Task: estimate the PET-MAD-S 1.6+D3(BJ) (machine-learned potential) result for NaLi3Se2 in P-4m2.
Answer: elastic constant C44 17.33 GPa, Poisson's ratio (Hill average) 0.252, longitudinal speed of sound in a polycrystal 4.596 km/s, transverse speed of sound in a polycrystal 2.648 km/s and elastic Debye temperature 325.7 K

Q: What does MACE-MPA-0 (machine-learned potential) give for Pb3HfTi2O9 in P4mm?
A: The elastic constant C44 is 6.12 GPa, the Poisson's ratio (Hill average) is 0.356, the longitudinal speed of sound in a polycrystal is 3.519 km/s, the transverse speed of sound in a polycrystal is 1.663 km/s and the elastic Debye temperature is 228.9 K.

Q: What does DFT (PBEsol) give for KNa2Au3As2 in R-3m?
A: The elastic constant C44 is 17.11 GPa, the Poisson's ratio (Hill average) is 0.310, the longitudinal speed of sound in a polycrystal is 2.701 km/s, the transverse speed of sound in a polycrystal is 1.417 km/s and the elastic Debye temperature is 164.8 K.

Task: estimate the DFT (PBEsol) result for Hg4S3Te in P3m1.
Answer: elastic constant C44 11.48 GPa, Poisson's ratio (Hill average) 0.379, longitudinal speed of sound in a polycrystal 3.044 km/s, transverse speed of sound in a polycrystal 1.343 km/s and elastic Debye temperature 149.6 K

Q: What does PET-OMat-S (machine-learned potential) give for GdAgGa2Al in I-4m2?
A: The elastic constant C44 is 48.28 GPa, the Poisson's ratio (Hill average) is 0.261, the longitudinal speed of sound in a polycrystal is 4.274 km/s, the transverse speed of sound in a polycrystal is 2.432 km/s and the elastic Debye temperature is 298.2 K.

Task: estimate the GAM result for MgHg2Te3 in P3m1.
Answer: elastic constant C44 10.13 GPa, Poisson's ratio (Hill average) 0.312, longitudinal speed of sound in a polycrystal 2.716 km/s, transverse speed of sound in a polycrystal 1.419 km/s and elastic Debye temperature 140.3 K

Q: What does PET-OMAD-S (machine-learned potential) give for Re3Ru5 in P-6m2?
A: The elastic constant C44 is 149.0 GPa, the Poisson's ratio (Hill average) is 0.290, the longitudinal speed of sound in a polycrystal is 5.806 km/s, the transverse speed of sound in a polycrystal is 3.156 km/s and the elastic Debye temperature is 437.3 K.

Task: estimate the DFT (PBEsol) result for KCO3 in R-3c.
Answer: elastic constant C44 7.59 GPa, Poisson's ratio (Hill average) 0.353, longitudinal speed of sound in a polycrystal 3.614 km/s, transverse speed of sound in a polycrystal 1.721 km/s and elastic Debye temperature 221.6 K

Q: What does HSE06 hybrid DFT give for MgTiRuIr in F-43m?
A: The elastic constant C44 is 92.79 GPa, the Poisson's ratio (Hill average) is 0.295, the longitudinal speed of sound in a polycrystal is 5.642 km/s, the transverse speed of sound in a polycrystal is 3.042 km/s and the elastic Debye temperature is 415.8 K.

Task: estimate the PET-OMat-S (machine-learned potential) result for Al8PAs7 in R3m.
Answer: elastic constant C44 35.98 GPa, Poisson's ratio (Hill average) 0.254, Vickers hardness (empirical estimate) 6.128 GPa, longitudinal speed of sound in a polycrystal 5.970 km/s, transverse speed of sound in a polycrystal 3.430 km/s and elastic Debye temperature 397.6 K

Task: estimate the MACE-MPA-0+D3(BJ) (machine-learned potential) result for Ba3HfSnPbO9 in P3m1.
Answer: elastic constant C44 84.65 GPa, Poisson's ratio (Hill average) 0.257, longitudinal speed of sound in a polycrystal 5.601 km/s, transverse speed of sound in a polycrystal 3.205 km/s and elastic Debye temperature 429.9 K

Task: estimate the MACE-MPA-0 (machine-learned potential) result for Al5P3AsSb in R3m.
Answer: elastic constant C44 32.75 GPa, Poisson's ratio (Hill average) 0.309, Vickers hardness (empirical estimate) 5.436 GPa, longitudinal speed of sound in a polycrystal 6.478 km/s, transverse speed of sound in a polycrystal 3.405 km/s and elastic Debye temperature 400.4 K

Task: estimate the PET-OMAD-S (machine-learned potential) result for Zn5In2S8 in I-4m2.
Answer: elastic constant C44 37.57 GPa, Poisson's ratio (Hill average) 0.294, longitudinal speed of sound in a polycrystal 4.650 km/s, transverse speed of sound in a polycrystal 2.513 km/s and elastic Debye temperature 302.0 K

Task: estimate the PET-MAD-S 1.6 (machine-learned potential) result for RbAgSe in P4/nmm.
Answer: elastic constant C44 11.11 GPa, Poisson's ratio (Hill average) 0.296, longitudinal speed of sound in a polycrystal 2.894 km/s, transverse speed of sound in a polycrystal 1.559 km/s and elastic Debye temperature 170.1 K

Task: estimate the DFT (PBEsol) result for Be2SnPbP4 in I-4.
Answer: elastic constant C44 58.50 GPa, Poisson's ratio (Hill average) 0.237, longitudinal speed of sound in a polycrystal 5.311 km/s, transverse speed of sound in a polycrystal 3.118 km/s and elastic Debye temperature 379.3 K

Task: estimate the PET-MAD-S 1.6 (machine-learned potential) result for KTlSi in P-6m2.
Answer: elastic constant C44 10.77 GPa, Poisson's ratio (Hill average) 0.213, longitudinal speed of sound in a polycrystal 3.213 km/s, transverse speed of sound in a polycrystal 1.940 km/s and elastic Debye temperature 201.2 K

Q: What does PET-MAD-S 1.6 (machine-learned potential) give for YRh2Ga3 in P6/mmm?
A: The elastic constant C44 is 70.55 GPa, the Poisson's ratio (Hill average) is 0.286, the longitudinal speed of sound in a polycrystal is 4.977 km/s, the transverse speed of sound in a polycrystal is 2.723 km/s and the elastic Debye temperature is 353.3 K.

Q: What does vdW-DF2 give for GaAl3N2P2 in P3m1?
A: The elastic constant C44 is 52.39 GPa, the Poisson's ratio (Hill average) is 0.247, the Vickers hardness (empirical estimate) is 8.794 GPa, the longitudinal speed of sound in a polycrystal is 7.552 km/s, the transverse speed of sound in a polycrystal is 4.376 km/s and the elastic Debye temperature is 568.8 K.

Task: estimate the HSE06 hybrid DFT result for Zr2AgSi in P4/mmm.
Answer: elastic constant C44 56.12 GPa

Task: estimate the PET-OMat-S (machine-learned potential) result for CoAuIn4 in P4/mmm.
Answer: elastic constant C44 21.55 GPa, Poisson's ratio (Hill average) 0.364, longitudinal speed of sound in a polycrystal 3.393 km/s, transverse speed of sound in a polycrystal 1.570 km/s and elastic Debye temperature 187.4 K

Task: estimate the PET-OMat-S (machine-learned potential) result for SbCoF6 in R-3.
Answer: elastic constant C44 25.52 GPa, Poisson's ratio (Hill average) 0.049, longitudinal speed of sound in a polycrystal 3.261 km/s, transverse speed of sound in a polycrystal 2.247 km/s and elastic Debye temperature 289.3 K

Q: What does Stillinger-Weber (force field) give for Zn5S3Te2 in I-4m2?
A: The elastic constant C44 is 22.86 GPa, the Poisson's ratio (Hill average) is 0.359, the longitudinal speed of sound in a polycrystal is 5.001 km/s, the transverse speed of sound in a polycrystal is 2.345 km/s and the elastic Debye temperature is 275.3 K.

Q: What does MACE-MPA-0 (machine-learned potential) give for Pb2Si3C4Ge in I-4m2 (remark: doubtful: it relaxed to a cell whose proportions differ from the given one's by over 8%)?
A: The elastic constant C44 is 47.77 GPa, the Poisson's ratio (Hill average) is 0.350, the longitudinal speed of sound in a polycrystal is 5.360 km/s, the transverse speed of sound in a polycrystal is 2.573 km/s and the elastic Debye temperature is 344.3 K.

Q: What does DFT (PBEsol) give for HfCuRhIn in F-43m?
A: The elastic constant C44 is 72.28 GPa, the Drude plasma energy (mean over directions) is 4.278 eV, the resistivity times mean free path, ρλ (mean over directions) is 12.13 10⁻¹⁶ Ω m², the Poisson's ratio (Hill average) is 0.376, the longitudinal speed of sound in a polycrystal is 4.346 km/s and the transverse speed of sound in a polycrystal is 1.939 km/s.